DFT results

crystal, symmetry, case, functional, result
Co3Al2B2, Cmmm, -, GGA-PBEsol, lowest zone-centre optic mode frequency (negative when imaginary) 119.8 cm-1
K4Cd4As2BiSb, "I4mm, no. 107", "(110) biaxial strain, ε = -1.2%", HSEsol, calculated bandgap energy 0.49 eV